Simulation summary

With hybrid DFT (HSE06), we obtain for monoclinic AlMgSiN3 [P21, no. 4] a computed band-gap energy of 5.6 eV.
Calculations on trigonal SnPbMgSe3 [P3m1, no. 156] with DFT (PBEsol) (remark: doubtful: the gap is so narrow that the bands may be crossed or inverted) yield a computed band-gap energy of 0.0 eV.
Calculations on rhombohedral AuRb2Cl [R-3m, no. 166] with hybrid DFT (HSE06) yield a formation energy per atom of -1.1 eV per atom.
Calculations on monoclinic Ag2B2Te2SSe [C2, no. 5] with TPSS yield a formation energy per atom of 0.1 eV per atom.